amorphous InGaZnO<sub>4</sub> (a-InGaZnO<sub>4</sub>), O atom (bonded to 1 In and 2 Ga; 2.84 Å from the defect) at an O vacancy holding two H (charge 0; as two H on metals; the missing O was bonded to 3 In and 1 Zn; nearest metals In at 1.8 Å, Zn at 2.0 Å, In at 2.2 Å, In at 2.6 Å and Ga at 3.5 Å) | r2SCAN (remark: not checked against measurements; a learned potential made the glass; includes a lasting rearrangement of the glass; with the core hole its sign may differ) | initial-state O 1s core-level shift (CLS) from the mean O binding energy in the defect-free film -0.06 eV | initial-state O 1s core-level binding energy shift relative to the same atom in the defect-free structure -0.10 eV
non-crystalline SiO<sub>2</sub>, one H2 molecule, diffusion bottleneck of a single cell, in an Si7O7 ring, centered 2.27 Å from the closest atom of the guest-free glass, closest contact d(H–O) = 2.11 Å | r2SCAN on r2SCAN+rVV10 geometries (remark: not checked against measurements; a learned potential made the glass) | permeation barrier (highest point on the lowest-barrier path through the glass, relative to the free gas) 0.41 eV | E<sub>TS</sub> − E<sub>min</sub> for diffusion (TS: highest point of the easiest path through the glass, min: lowest-energy site) 0.46 eV
bare C54-TiSi2(001), surface Ti atom (bonded to 8 Si, and to O of the adsorbate; level with the adsorbate-free surface's top heavy atom) beside intact adsorbed H2O, coverage 0.64 per nm² | PBEsol ΔSCF on r2SCAN+rVV10 geometries (remark: its lab check passed, but had no case like this; the thin slab distorts; the surface is metastable, as it has a lower form) | Ti 2p3/2 binding energy shift relative to the substrate peak 0.61 eV
MoO<sub>2</sub>Cl<sub>2</sub> on fluorinated monoclinic HfO<sub>2</sub>(-111) with 18.3 F/nm², molecularly adsorbed at 0.76 per nm² | r2SCAN+rVV10 (remark: not checked against measurements; the surface is metastable, as it has a lower form; a bond of the surface opens) | adsorption energy, negative when adsorption is favourable -1.11 eV
clean (0001) surface of ruthenium, C atom (bonded to 3 H and N; one of 8 alike) of intact adsorbed Ti(NMe2)4, adsorption density 0.99 nm⁻² | r2SCAN ΔSCF on r2SCAN+rVV10 geometries (remark: its lab check passed, but had no case like this) | C 1s binding energy (referenced to the Fermi level, calibrated to one measured line) 285.44 eV
O vacancy near the interface of amorphous Al<sub>2</sub>O<sub>3</sub> on cubic bixbyite In<sub>2</sub>O<sub>3</sub>(001), 7.3 Å into the bixbyite In2O3 from interface 1, total charge 0, reaction: the O vacancy + H2 → 2 H on its cations | r2SCAN (remark: one path at one site in one model; an end point may not be fully relaxed; may include a change elsewhere in the stack; only H's modes are counted; not checked against measurements) | zero-point energy of the transition state minus that of the reactant state, with hydrogen -0.141 eV | zero-point energy of the transition state minus that of the reactant state, with deuterium -0.100 eV | ΔZPE of the reverse barrier with hydrogen -0.079 eV | zero-point energy correction to the reverse barrier for deuterium -0.056 eV | ZPE correction to the reaction energy (H) -0.062 eV | zero-point energy contribution to ΔE of reaction, with deuterium -0.044 eV
O(ads) on Mo(110) with an existing C<sub>6</sub>H<sub>6</sub> coverage of 1.7 nm⁻², slab area 1.75 × 10⁻¹⁴ cm² per cell | rev-vdW-DF2 (remark: this method missed its lab check on clean surfaces) | formation energy referenced to gas-phase H<sub>2</sub>O and H<sub>2</sub> -1.86 eV
bare tungsten(110), reaction Mo(CO)6 → Mo(CO)5* + CO* at a full inhibitor layer of acetylacetone (enol) (bound by Hacac → C5H7O2* + ½ H2; 2.7 per nm²), 1.48 nm² of surface per supercell | rev-vdW-DF2//r2SCAN+rVV10 (remark: not checked against measurements; other bonds change too; the inhibitors move aside, over an unknown barrier) | energy of the adsorbed products relative to the separated reactants 0.56 eV
H-terminated Ge(100)-(2×1) (one H per dimer atom), etch step (*Ge)2(*GeH)GeH + MeOH(g) → (*Ge)2(*GeH)Ge(OCH3) + H2(g) (MeOH replacing H), simulation box with 1.28 nm² in-plane area | r2SCAN+rVV10 | Ge-O distance at the transition state (a bond that the reaction forms) 2.04 Å | H-H distance at the transition state (a bond that the reaction forms) 1.08 Å | scissile O–H bond length in the transition structure 1.16 angstrom | scissile Ge–H bond length in the transition structure 1.97 angstrom | lower limit on the imaginary-mode frequency ν<sub>i</sub> at the saddle point 1214 cm-1
bare Si(100) p(2×2) surface with tilted dimers, Ti atom (bonded to 4 N, and to 2 Si of the surface) of intact adsorbed Ti(NMe2)4, adsorption density 0.85 nm⁻² | PBEsol ΔSCF on r2SCAN+rVV10 geometries (remark: its lab check passed, but had no case like this; partly dissociated, with a bond stretched by over 18%; its calibration, in a metal, may not carry over; less sure, as electrons probably drifted into a level that the hole pulls down; less sure for a transition metal in a compound) | Ti 2p3/2 XPS binding energy referred to the vacuum level of the surface before adsorption and calibrated to a single measured peak 460.33 eV
nickel monoaluminide (#221), vacancy-mediated migration of Ti, substituting for Ni, as a complex with a vacant Ni site | PBEsol on r2SCAN geometries (remark: not checked against measurements; an upper bound; activation energies built on it missed their lab check) | barrier to long-range 3D migration 2.71 eV | highest saddle-point energy for solute jumps, relative to the most stable solute–vacancy pair 1.42 eV